Task: estimate the r²SCAN+rVV10 result for Br6Cs2LaRb (P21/c).
Answer: hole effective mass along b 9.6 mₑ, a-axis hole mass m_h,a 21 mₑ and effective hole mass along the ab-plane normal 41 mₑ

Task: estimate the r2SCAN result for H8MnRb3 (P63mc).
Answer: hole effective mass along c 1.4 mₑ

Task: estimate the r²SCAN+U result for molybdenum trifluoride (MoF3) (R-3c).
Answer: hole effective mass in the ab plane 22 mₑ and hole effective mass along c 10 mₑ

Task: estimate the r²SCAN+rVV10 result for At2Fr2ORb2 (I4/mmm).
Answer: hole effective mass in the ab plane 1.3 mₑ

Task: estimate the r2SCAN result for F8KTl2 (C2/m).
Answer: hole eff. mass (2° from a) 1.7 mₑ, valence-band hole effective mass at an angle of 2° to the reciprocal axis c* 3.7 mₑ and hole effective mass along b 41 mₑ

Q: What does r²SCAN+rVV10 give for C7H2Ag2O6 (C2/c)?
A: The effective hole mass 29° away from the [10−1] direction is 2.1 mₑ, the hole effective mass along b is 2.8 mₑ and the effective hole mass 23° away from the [101] direction is 4.4 mₑ.

Task: estimate the r²SCAN+rVV10 result for AgCl4K (C2/c).
Answer: hole effective mass along b 1.9 mₑ, hole effective mass at 4° from the c axis 3.5 mₑ and effective hole mass along a direction tilted 4° from the normal to the b–c plane 14 mₑ

Q: What does r²SCAN+rVV10 give for Na3Sc3USe8 (R-3m)?
A: The hole effective mass in the ab plane is 3.9 mₑ.

Q: What does r²SCAN+U give for F2O4V3 (C2/m)?
A: The hole effective mass along b is 1.0 mₑ, the hole effective mass at 5° from the c axis is 4.7 mₑ and the effective hole mass along a direction tilted 5° from the normal to the b–c plane is 17 mₑ.

Task: estimate the r2SCAN result for Ba7Cu3H17 (P31c).
Answer: hole effective mass in the ab plane 6.2 mₑ and hole effective mass along c 0.69 mₑ

Q: What does r²SCAN+rVV10 give for ErPm2Rb3S6 (C2/m)?
A: The hole effective mass along b is 0.65 mₑ, the a-axis hole mass m_h,a is 0.65 mₑ and the effective hole mass along the ab-plane normal is 4.1 mₑ.

Q: What does r²SCAN+rVV10 give for CdNa2Se4Sn (I-4)?
A: The hole effective mass in the ab plane is 1.2 mₑ and the hole effective mass along c is 0.44 mₑ.